{"formula": "slab model of the monoclinic HfO2 (-101) surface (P21/c, free-standing, 4 cation layers)", "case": "unpassivated", "xc": "r2SCAN on r2SCAN+rVV10 geometries", "remark": "not checked against measurements; the film left that phase as it relaxed, and what it became depends on the search", "excess energy per surface area (mean of both faces, relative to the crystal) [J/m²]": 1.542, "energy relative to the bulk monoclinic (P21/c) phase [meV per cation]": 834.7, "magnitude of the difference between its faces' vacuum levels [eV]": 0.00}